| Compound | Space group | Case | Method | Median free path (heat carriers) [nm] | Median speed (heat carriers) [km/s] | Median lifetime (heat carriers) [ps] |
|---|---|---|---|---|---|---|
| RbSm₃F₁₀ (rubidium samarium fluoride) | No. 225 | for T = 300 K | r2SCAN | 47 | 2.4 | 12 |
| SrCaGa4O8 | Imm2 | at 300 K | r2SCAN | 5.6 | 2.4 | 2.3 |
| LaFe₂SnO₆ (lanthanum iron tin oxide) | No. 1 | for T = 300 K | r2SCAN+U | 58 | 2.9 | 16 |
| TaN (tantalum nitride) | No. 109 | for T = 600 K | r2SCAN | 240 | 2.7 | 71 |
| K₂Ni₃S₄ (potassium nickel sulfide) | No. 70 | for T = 300 K | r2SCAN | 7.9 | 2.0 | 4.0 |
| BaCaTe2 | R-3m | at 300 K | r2SCAN+rVV10 | 27 | 1.7 | 14 |
| 2H-MoSe2 | P63/mmc | at 600 K | r2SCAN+rVV10 | 56 | 2.9 | 14 |
| InAl2As3 | Cc | at 300 K | r2SCAN+rVV10 | 360 | 2.6 | 130 |